Compound & Case & Method & Remark & Zero-point correction to the activation barrier [eV] & Zero-point energy correction to the reaction energy to the separated products [eV] \\
\hline
H-covered Si(001)-2×1 with rebonded SB steps & reaction H* + H* → H2(g) (recombinative desorption) at the two atoms of the upper terrace's last dimer (Si-H and Si-H), 4.73 nm² cell & r2SCAN+rVV10 & a bare dimer is flat rather than buckled in some state & -0.09 & -0.16 \\